| Crystal | System | Theory | Remark | Quadrupole coupling C_Q of ⁷¹Ga [MHz] | Field-gradient asymmetry η |
|---|---|---|---|---|---|
| amorphous InGaZnO4 with a low mass density of 5.53 g cm⁻³ | Ga atom (with a share of the trapped electrons; neighbours O at 1.87, 1.90 and 1.92 Å; nearest metal In at 2.64 Å; 1.58 Å from the defect) at an O vacancy (charge 0; the missing O was bonded to 1 In and 2 Ga; nearest metals Ga at 1.6 Å, In at 1.7 Å, Ga at 2.5 Å, Zn at 3.0 Å and Ga at 3.5 Å) | r2SCAN | such values missed their lab check; a learned potential made the glass | -15.0 | 0.75 |